r2SCAN with HSE06 band edges predicts that Hf on In's site in InF3 (R-3c) (remark: further charges may be stable) has a unpaired electrons (charge +1) of 0.00 and a unpaired electrons (charge 0) of 1.
hybrid DFT (HSE06) predicts that the (100) surface of NdZnAsO (P4/nmm) (ending in NdZnAsO over NdZnAsO, from the bulk band edges) (remark: 4f levels left out) has an ionization potential of 4.08 eV.
DD-RSH-CAM gives substitutional arsenic on the silicon site in low quartz (SiO2) an emission width at 300 K (hole capture at charge 0) of 1.19 eV.
DFT (r2SCAN) gives the ordered SrSn0.5Ge0.5 (1 0 0) surface (P2_1/m) (terminated by Sn over Sr) a tensile surface stress averaged over directions of 0.2 N/m.
r2SCAN with HSE06 band edges predicts that a missing silver atom in AgAlSeS (Cc) (remark: further charges may be stable) has a transition level above valence band (0/-1) of 0.43 eV and a transition level below conduction band (0/-1) of 2.25 eV.
DFT (r2SCAN) gives the Y3Si6N11 (1 0 0) surface (P4bm) (terminated by N over Si, from the bulk band edges) an electron affinity of 1.69 eV.
hybrid DFT (HSE06) gives Li on Zn's site in Zn3O(SO4)2 (P21/m) (site 2e at 0.37 0.25 0.26) (remark: further charges may be stable) a transition level above valence band (0/-1) of 0.66 eV and a transition level below conduction band (0/-1) of 4.96 eV.
r2SCAN+rVV10 gives the Ag2CuAsSe4 (1 1 0) surface (I-4) (terminated by Se over AgCu) a work function of 5.73 eV.
hybrid DFT (HSE06) predicts that the complex formed by substitutional iron on the gallium site and substitutional carbon on the oxygen site in beta-Ga2O3 (remark: the host may rearrange around C_O–Fe_Ga(+6); C_O–Fe_Ga(+6) may not be converged; C_O(+5) may not be converged) has a binding energy (positive if they attract) (Fermi level at the host's own trapped hole's level) of 2.22 eV.
hybrid DFT (HSE06) predicts that an interstitial manganese atom in cubic diamond (C) has a zero phonon line (electron capture at charge +1) of 3.43 eV, a relaxation energy (electron capture at charge +1) of 0.42 eV, a mean phonon energy (electron capture at charge +1) of 48 meV, a lower bound on the Huang Rhys factor (electron capture at charge +1) of 8.7, a classical barrier to nonradiative capture (electron capture at charge +1) of 5.40 eV and an emission peak if radiative (electron capture at charge +1) of 3.01 eV.
r2SCAN with HSE06 band edges predicts that substitutional vanadium on the platinum site in BaSm2PtO5 (P4/mbm) (under the most favorable growth conditions for the defect) has a formation energy with Fermi level in mid gap of 4.64 eV.
DFT (r2SCAN) predicts that the 2H-AgNiO2 (0001) surface (P6_3/mmc) (terminated by a half layer of Ag over O) has an outer atoms move out from slab middle (Ag) of -0.35 Å.
r2SCAN with HSE06 band edges gives substitutional gallium on the dysprosium site in bixbyite Dy2O3 (Wyckoff site 8a, x = 0, y = 0, z = 0) a unpaired electrons outside 4f shells (charge +2) of 0.00, a unpaired electrons outside 4f shells (charge +1) of 1, a unpaired electrons outside 4f shells (charge 0) of 0.00 and a unpaired electrons outside 4f shells (charge -2) of 0.00.
DFT (r2SCAN) predicts that the (001) surface of pre-perovskite PbTiO3 (I4/m) (ending in PbTiO3 over PbTiO3) has a surface energy of 0.76 J/m².
r2SCAN with HSE06 band edges gives substitutional carbon on the arsenic site in LaZn3As3 (Pnma) (Wyckoff 4c, x = 0.41, y = 0.25, z = 0.38, in the chemical potential limit that most favors the defect) a formation energy with Fermi level in mid gap of 2.33 eV.
DFT (r2SCAN) gives the ZnAl2GeN4 (1 1 0) surface (I-42m) (terminated by N over 2 Al, from the bulk band edges) an electron affinity of 2.89 eV.
r2SCAN+rVV10 with HSE06 band edges predicts that a missing phosphorus atom in Sr3In2P4 (Pnnm) (4g site at (0.24, 0.57, 0), under growth conditions most favorable to the defect) has a formation energy with Fermi level at valence band top (charge +3) of 1.42 eV, a formation energy with Fermi level at valence band top (charge +2) of 0.88 eV, a formation energy with Fermi level at valence band top (charge +1) of 0.45 eV and a formation energy with Fermi level at valence band top (charge -1) of 2.46 eV.
DFT (r2SCAN) gives the HoNiB4 (1 1 0) surface (I4/mmm) (terminated by a half layer of B over B and Ho) a work function of 3.82 eV.
r2SCAN with HSE06 band edges gives a missing nitrogen atom in Ca2NbN3 (C2/c) (8f lattice site located at 0.14, 0.44, 0.06) (remark: further charges may be stable) a unpaired electrons (charge +3) of 0.00, a unpaired electrons (charge +2) of 1 and a unpaired electrons (charge +1) of 0.00.
DD-RSH-CAM gives substitutional phosphorus on the silicon site in La2SiO5 (C2/c) (8f lattice site located at 0.17, 0.4, 0.56) a transition level above valence band (+1/0) of 6.31 eV, a transition level below conduction band (+1/0) of 0.98 eV, a transition level above valence band (0/-1) of 6.72 eV and a transition level below conduction band (0/-1) of 0.57 eV.
DFT (r2SCAN) gives the (010) surface of Ca4ZnGa3 (Pmm2) (ending in Ca2Ga2 over Ca2ZnGa and, on the other side, ending in Ca2ZnGa over Ca2Ga2) a mean surface energy of 0.97 J/m² and a mean tensile surface stress averaged over directions of 0.5 N/m.
r2SCAN+rVV10 gives the (311) surface of cubic K2SnBr6 (Fm-3m) (ending in Br (out of KBr3) over KBr2 (out of KBr3) and Sn) an outer atoms move out from slab middle (Br) of -0.08 Å.
r2SCAN with HSE06 band edges gives a hafnium-on-copper antisite in Cu2HfTe2Se (C2/m) (on the 4i (0.05, 0, 0.16) site) an emission width at 300 K (hole capture at charge 0) of 0.20 eV.
r2SCAN+rVV10 gives the BaBAsS4 (1 0 0) surface (Pnma) (terminated by S over BAs, 2 S and S, from the bulk band edges) an electron affinity of 4.10 eV.
r2SCAN+rVV10 with HSE06 band edges gives substitutional oxygen on the selenium site in In6Se7 (P2_1/m) (Wyck. 2e, frac. coords 0.16 0.25 0.49, defect's lowest-energy growth limit) a formation energy with Fermi level at valence band top (charge 0) of 0.96 eV.
hybrid DFT (HSE06) gives the Cu2MgIn2S5 (3 1 2) surface (Cm) (terminated by Cu2MgIn2S5 over Cu2MgIn2S5, from the bulk band edges) an ionization potential of 5.71 eV.
DFT (r2SCAN) predicts that the Zr5Al3C (0001) surface (P6_3/mcm) (terminated by a half layer of Zr2C over Zr3Al3) has a surface energy of 1.93 J/m².
DFT (r2SCAN) gives the ordered Ta0.75Nb0.25C (2 0 1) surface (Cmmm) (terminated by Ta3NbC4 over Ta3NbC4) a tensile surface stress averaged over directions of 4.6 N/m.
r2SCAN+rVV10 gives chalcopyrite MgSnAs2 (I-42d) an energy above hull of 0.0 meV/atom, a cohesive energy of 3.25 eV/atom, a density of 4.44 g/cm³ and a formation energy with spin-orbit coupling of -0.400 eV/atom.
DFT (r2SCAN) predicts that the (100) surface of NdNiC2 (Amm2) (ending in half a plane of Nd over NiC2) has a work function of 2.59 eV.
r2SCAN+rVV10 predicts that the (01-18) surface of rhombohedral Sb2Te3 (R-3m) (ending in Te over Sb, from the bulk band edges) has an ionization potential of 4.58 eV.
r2SCAN+rVV10 with HSE06 band edges gives a sulfur interstitial in TiS2 (R-3m) (under the most favorable growth conditions for the defect) a formation energy with Fermi level at valence band top (charge +2) of 0.67 eV and a formation energy with Fermi level at valence band top (charge 0) of 1.42 eV.